Simulation summary

PBEsol gives a neutral vacancy on the As sublattice (VAs) (next to 1 Al and 3 Ga) in Ga₂AlNAs₂ in Cm, #8 (36-atom supercell) a mean density of states in a window of roughly ±0.4 eV centred on E_F of 0.112 states/eV per atom. r2SCAN gives MgPt₄Pd₄ in I4/mmm, #139 a cell volume per atom of 15.1 Å3/atom.